Compound  Space group  System  Theory  Result
rhombohedral Ge2Te3  R-3, No. 148  carriers: holes, per-atom: 0.1  r2SCAN  superconducting Tc at 0.1 holes/atom (r2SCAN) 2.3 K; superconducting critical temperature Tc at a hole doping of 0.1 per atom (anisotropic theory, r2SCAN) 2.5 K; e-ph coupling parameter for 0.1 doped holes per atom using the r²SCAN functional 0.84; ω_log (r2SCAN, 0.1 holes/atom) 4.4 meV
tetragonal Ba2AuP  I4_1/amd, No. 141  -  strained cells' stresses (r²SCAN+rVV10)  longitudinal elastic constant cl (input to AMSET) 51 GPa
rhombohedral MgSeS(11-20) surface  R3m, No. 160  -  r²SCAN+rVV10  surface energy per unit area 0.57 J/m2
tetragonal PbCu2GeS4  I-42m, No. 121  -  HSE06  formation enthalpy -0.43 eV per atom
triclinic CuIn3Se5  P1, No. 1  -  r²SCAN+rVV10  volume 26.7 Å^3/atom
CsI2Cl5  P-1  (011) surface  r²SCAN+rVV10  surface energy per unit area 0.16 J/m2
monoclinic SnGe7B24  Cm, No. 8  -  r2SCAN  electronic contribution to the dielectric constant from r2SCAN 10.80
Cs2KCrF6  Fm-3m  -  HSE06  computed minimum vertical gap between the valence and conduction bands 5.96 eV
tetragonal BaAu2Ga2(112) surface  I4/mmm, No. 139  -  r²SCAN+rVV10  work function Φ 3.34 eV
rhombohedral BeW6O12  R3, No. 146  -  PBEsol  bulk modulus K 147 GPa
orthorhombic Cu2TiTe3  Pmmn, No. 59  -  r²SCANh  formation enthalpy -0.51 eV per atom
trigonal K2TlBi3  P-3m1, No. 164  -  r²SCAN+rVV10  computed band gap Eg 0.00 eV
monoclinic Li2Ba3Mg2Ga8N12  Cm, No. 8  -  r2SCAN  volume 13.0 Å^3/atom
cubic Ag3Sn3Ge2P6  I-43m, No. 217  -  r²SCAN+rVV10  bulk modulus K 66 GPa
WSi2  C222  -  r²SCAN's bands fitted to HSE06's (with spin-orbit coupling)  HSE06+SOC band gap of the bands used (negative for band overlap) -0.15 eV
ScHfPt2SnBi  P-4m2  -  r2SCAN  formation enthalpy -1.06 eV per atom
tetragonal CuBe2BS4  I-4, No. 82  temperature: 300  Boltzmann equation in r²SCAN  average κL (r2SCAN, 300 K) 22.0 W/(m·K); smallest principal value of the lattice thermal conductivity tensor at room temperature from the Boltzmann transport equation with r²SCAN 20.34 W/(m·K); r2SCAN Boltzmann-transport lattice thermal conductivity anisotropy (highest/lowest direction) at room temperature 1.12; average frequency-normalised phonon linewidth at room temperature (Boltzmann transport, r2SCAN) 0.73 %; fraction of the phonon thermal conductivity carried by interband tunneling at room temperature (r2SCAN BTE) 0.61 %
rhombohedral Sc2PdB3C3Bi(10-17) surface  R3, No. 146  -  r2SCAN  surface energy per unit area 1.45 J/m2
tetragonal Al2BiP  I-42d, No. 122  -  r²SCAN with spin-orbit coupling  energy separation between the valence-band maximum and the split-off band in r2SCAN 1.181 eV; r2SCAN spin splitting at the valence band maximum 5 meV; coefficient of the k-linear term in the valence-band-edge spin splitting calculated with r2SCAN 0.21 eV Å; Rashba character of the spin texture around the valence band maximum in r²SCAN 0.00 %; proportion of spin along one axis at the top of the valence band (r2SCAN meta-GGA) 50 %
Mg(NO3)2  Pa-3  -  HSE06  volume 12.2 Å^3/atom
ScTe  Fm-3m  -  r2SCAN  formation enthalpy -1.26 eV per atom
Gd2Y2O4TeCl2  I4/mmm  -  r2SCAN  volume 18.2 Å^3/atom
Na2Zn15Al2  R-3m  -  PBEsol  mass per unit volume 6.01 g/cm^3; density of states at the Fermi level 0.31 per eV per atom
tetragonal SrV4O9  P4/n, No. 85  -  r²SCAN+U  formation enthalpy -2.65 eV per atom